Simulation summary

W2Mo2Si7Ge (space group I4mm) by optB88-vdW -> formation energy -0.15 eV per atom
Al3Ta2Si (space group Fmmm, #69) by PBEsol -> formation energy 0.02 eV per atom
AuCu2PS4 (space group I-42m) by optPBE-vdW -> formation energy -0.25 eV per atom
HgSiS (space group Pmn2_1, #31) by PET-OMAD-S (machine-learned potential) -> formation energy -0.12 eV per atom
Zn6Zr4NbTi (space group I4/mmm, #139) by r2SCAN+rVV10 -> formation energy -0.24 eV per atom
Hf5Ti2C7 (space group R3m, #160) by r2SCAN+SOC (remark: doubtful: it includes the strain energy of another functional's geometry) -> formation energy -0.51 eV per atom
MoNa2F5 (space group P4/mmm, #123) by PBEsol (remark: not the ground state) -> formation energy -2.28 eV per atom
Pt6NbTa2Mg3 (space group Cmmm, #65) by PBEsol -> formation energy -0.76 eV per atom